Simulation summary

At the TPSS level, orthorhombic CsAg2BrCl2 in Cmcm shows a computed band gap of 2.44 eV.
At the r2SCAN-L level, tetragonal Ti2RhPtCuAgAl2 in I-4 shows a computed band gap of 0.00 eV.
At the PBEsol level, a tetragonal FeCoPdNi(110) slab in P4mm (5.4 Å thick film) shows a computed band gap of 0.00 eV.
At the EV93 level, a rhombohedral HgZn4STe4(11-20) slab in R3m (6.4 Å thick film) shows a computed band gap of 1.76 eV.
According to DSH, YBi3Mo4N12 in C2 has a computed band gap of 1.75 eV.
At the HISS level, a tetragonal Hf2NbGa(110) slab in P4/mmm (9.7 Å thick film) shows a computed band gap of 0.00 eV.
At the PBEsol level, a two-dimensional (2D) nanosheet of monoclinic TaMo2S6 in Cm (1L) shows a computed band gap of 0.00 eV.
According to r2SCAN, monoclinic In2AlGa3P4As2 in C2 has a computed band gap of 1.35 eV.